Simulation summary

r²SCAN gives tetragonal Li1 Sn1 Zr1 (#129) a half-Heusler (C1_b) relative energy E_rel of 371 meV/atom.

r²SCAN predicts that tetragonal P1 Pd1 Rh1 (#129) has a half-Heusler (C1_b) relative energy E_rel of 62 meV/atom.